DFT results

Within r2SCAN, tetragonal Y$_4$ZnS$_3$ [I4/mmm] is found to have a shear modulus G of 52 GPa and an E-modulus of 130 GPa.